Q: What does WC give for a (111)-oriented L12 Pd3Sc surface (6.8 Å film) (remark: doubtful: it includes the strain energy of another functional's geometry)?
A: The surface formation energy is 1.76 J/m^2.

Task: estimate the PBE+D3(BJ) result for a nanosheet of aluminum antimonide (R-3m, rhombohedral) (1 layer).
Answer: DOS near E_F (about ±0.2 eV) 0.475 states/eV per atom

Q: What does HSE06 hybrid DFT give for a nanosheet of GeSSe (P3m1, trigonal) (2 layers) (remark: doubtful)?
A: The ionization energy is 6.51 eV.

Q: What does PET-OMat-S (machine-learned potential) give for the (100) surface of Ge4Si (C2/m) (11.6 Å film, hydrogen-capped)?
A: The excess energy per unit surface area vs. the bulk and free H2 molecules is 0.307 J/m^2.

Task: estimate the PET-MAD-S 1.6 (machine-learned potential) result for a (010)-oriented In3P2Sb surface (Imm2, orthorhombic) (6.4 Å film).
Answer: surface formation energy 0.74 J/m^2

Q: What does PBE+D3(BJ) give for the (11-20) surface of CaFCl (P63/mmc) (7.9 Å film)?
A: The ionization energy is 6.80 eV.

Q: What does HSE06 hybrid DFT give for a (110) film of InP (about 8 Å thick)?
A: The calculated energy band gap is 0.00 eV.

Task: estimate the DFT-LDA result for a (100)-oriented rutile vanadium dioxide surface (6.8 Å film) (remark: doubtful).
Answer: surface formation energy 1.21 J/m^2

Task: estimate the DFT-LDA result for ordered In0.25Ga0.75Sb (P-43m, cubic).
Answer: cell volume per atom 29.3 Å3/atom

Q: What does LAK give for a slab cut parallel to the (110) plane of yttrium pyrosilicate (about 11 Å thick, with Se for the outermost O)?
A: The calculated lowest direct bandgap is 4.572 eV.

Task: estimate the DFT (PBE) result for ZnPbSSe (P63mc, hexagonal).
Answer: cell volume per atom 26.5 Å3/atom

Q: What does DFT (PBE) give for a neutral vacancy on the silicon sublattice (site 1 of 3) in ordered Ge1.5Si1.5N4 (Cc, monoclinic) (28-atom cell)?
A: The calculated largest energy gap near the Fermi level is 2.207 eV and the calculated occupied-unoccupied gap is 0.000 eV.

Q: What does DFT (PBEsol) give for a (110)-oriented NiCoSi2 surface (Pmm2, orthorhombic) (6.5 Å film)?
A: The mean nearest-neighbor separation is 2.291 Å, the slab thickness d between the centres of the outermost atoms is 4.401 Å and the minimum atomic pair distance r_min is 2.211 Å.

Q: What does DFT (PBE) give for Zn substituting for Si in B20 CoSi (P213) (1 in 16) (remark: doubtful: it includes the strain energy of another functional's geometry)?
A: The substitutional energy is 1.19 eV.

Task: estimate the DFT (PBE) result for CoMnCs4S4 (I222, orthorhombic).
Answer: net spin moment 0.80 μB per atom

Task: estimate the PW91 result for a (110)-oriented ordered Hf0.5Ti0.5Si2 surface (F222, orthorhombic) (4.3 Å film).
Answer: vacuum work function 3.66 eV

Q: What does DFT (PBEsol) give for Ba4Si3GeO12 (P1, triclinic)?
A: The avg. distance from Si to its 4 NNs is 1.642 Å.

Q: What does DFT (PBEsol) give for a (010)-oriented GaBAl2As2Sb2 surface (Cm, monoclinic) (4.0 Å film)?
A: The mean nearest-neighbor separation is 2.268 Å, the slab thickness d between the centres of the outermost atoms is 3.572 Å and the minimum atomic pair distance r_min is 2.025 Å.

Q: What does r2SCAN+D4 give for a cesium-on-rubidium substitution in vacancy-ordered double perovskite rubidium hexabromotellurate (Fm-3m, cubic) (1 in 8) (remark: doubtful: it includes the strain energy of another functional's geometry)?
A: The substitutional energy is -0.26 eV.

Task: estimate the HSE06@PBE result for Ta2YLaO8 (P2, monoclinic).
Answer: calculated largest energy gap near the Fermi level 5.871 eV and calculated occupied-unoccupied gap 5.871 eV

Q: What does HSE06@PBE give for PbCaF4 (P21/m, monoclinic)?
A: The calculated largest energy gap near the Fermi level is 6.250 eV and the calculated occupied-unoccupied gap is 6.250 eV.

Q: What does DFT (PBE) give for a (11-20)-oriented WNbCN surface (P3m1, trigonal) (5.9 Å film)?
A: The calculated energy band gap is 0.00 eV.

Task: estimate the DFT (PBEsol) result for a manganese-on-nickel substitution in NiCoSi4 (P4/mmm, tetragonal) (1 in 4) (remark: doubtful: it includes the strain energy of another functional's geometry).
Answer: substitutional energy 1.22 eV

Q: What does DFT (PBEsol) give for a neutral vacancy on the selenium sublattice (site 3 of 4) in W3TaSe8 (Pmm2, orthorhombic) (24-atom cell) (remark: doubtful)?
A: The DOS near E_F (about ±0.4 eV) is 0.174 states/eV per atom.